Computed values

crystal & symmetry & method & largest local spin moment inside an integration sphere [Bohr magnetons] \\
\hline
monoclinic FeThBr$_{6}$ & C2/c & r2SCAN+U+rVV10 & 3.65 \\